Mo3Al (Pm-3n), Mn in solid solution, chemical potentials bounded by the elemental phases or spontaneous vacancy formation, competing compounds not considered
functional: DFT (r2SCAN)
remark: this method missed its lab check; this route is in doubt
equilibrium activation energy for diffusion by the Mo vacancy mechanism, relative to its most stable site (Mo-rich limit): 6.78 eV
Al-rich equilibrium activation enthalpy of diffusion via V_Mo, with its most stable site as the zero of energy: 5.98 eV

MoC (P-6m2), Pt in solid solution, chemical potentials bounded by the elemental phases or spontaneous vacancy formation, competing compounds not considered
functional: optB86b-vdW on r2SCAN geometries
remark: the same calculation in r2SCAN missed its lab check
equilibrium activation energy for diffusion by the Mo vacancy mechanism, relative to its most stable site (Mo-rich limit): 8.78 eV
C-rich equilibrium activation enthalpy of diffusion via V_Mo, with its most stable site as the zero of energy: 8.33 eV

MoSi2 (I4/mmm), V in solid solution, chemical potentials bounded by the elemental phases or spontaneous vacancy formation, competing compounds not considered
functional: PBEsol on r2SCAN geometries
remark: the same calculation in r2SCAN missed its lab check; may not be converged with the cell's size; this route is in doubt
equilibrium activation energy for diffusion by the Mo vacancy mechanism, relative to its most stable site (Mo-rich limit): 10.04 eV
Si-rich equilibrium activation enthalpy of diffusion via V_Mo, with its most stable site as the zero of energy: 8.23 eV

MoN (Pnma), dissolved V, rich limits set by the pure elements or spontaneous vacancies, ignoring other compounds
functional: PBEsol on r2SCAN geometries
remark: the same calculation in r2SCAN missed its lab check; the perfect host can distort, which makes this less sure; this route is in doubt
equilibrium activation energy for diffusion by the Mo vacancy mechanism, relative to its most stable site (Mo-rich limit): 3.73 eV
N-rich equilibrium activation enthalpy of diffusion via V_Mo, with its most stable site as the zero of energy: 2.66 eV

MoP (P-6m2), dissolved Cr, rich limits set by the pure elements or spontaneous vacancies, ignoring other compounds
functional: RPBE on r2SCAN geometries
remark: the same calculation in r2SCAN missed its lab check
equilibrium activation energy for diffusion by the Mo vacancy mechanism, relative to its most stable site (Mo-rich limit): 5.84 eV
P-rich equilibrium activation enthalpy of diffusion via V_Mo, with its most stable site as the zero of energy: 4.58 eV